Q: What does r2SCAN meta-GGA give for Mo2GeB2 in Pmmn?
A: The mean atomic volume is 11.2 Å³/atom.

Task: estimate the r2SCAN meta-GGA result for Zr3SiO8 in I-42m.
Answer: mean atomic volume 10.7 Å³/atom